First-principles data

Calculations on Cd substituting for Mn in Li2MnBr5 (Cm) (1 in 4) with DFT (PBEsol) yield a substitutional energy of 0.61 eV. Calculations on Cl on the O site (Cl_{O}) (site 1 of 4) in strontium stannate (C2221) (substitution level 1/24) with HSE06 hybrid DFT (remark: doubtful: it includes the strain energy of another functional's geometry) yield a substitutional energy of 3.63 eV.